Calculated properties

With GGA-PBEsol, we obtain for H diffusion along the Σ7 (321)[-111] symmetric tilt grain boundary in bcc Mo (remark: the same calculation in r2SCAN missed its lab check) a migration barrier of the interstitial H (along [-111]) of 0.19 eV and a migration barrier of the interstitial H (along [1-45]) of 1.01 eV.